r2SCAN meta-GGA predicts that Hg4Cd2S3Se3 in Cm ((100) plane strained biaxially by -2.4%) has a first-shell Cd bond distance (max.) of 2.644 Å and a lattice strain perpendicular to the (100) planes of 3.614 %.